DFT results

amorphous InGaZnO4, Zn atom (bonded to 4 O; 3.91 Å from the defect) at an O vacancy holding two H (charge 0; as two H on metals; the missing O was bonded to 1 Ga and 3 Zn; nearest metals Zn at 1.7 Å, Zn at 1.9 Å, Zn at 2.5 Å, Ga at 3.1 Å and In at 3.4 Å); r²SCAN (remark: not checked against measurements; a learned potential made the glass; with the core hole its sign may differ); initial-state contribution to the Zn 1s binding energy shift from the average over Zn atoms in the defect-free film: -0.49 eV; Zn 1s binding energy shift in the initial-state approximation, relative to the same atom without the defect: -0.18 eV